formula	case	method	remark	only stable charge state within the gap of amorphous In2O3 [e]
interstitial H near the a-HfO2/a-In2O3 interface	1.7 Å into the amorphous In2O3 from interface 2, bonded to 1 O at charge +1, bonded to 2 In at charge -1	r2SCAN meta-GGA	one site in one model; shallow levels aren't counted	1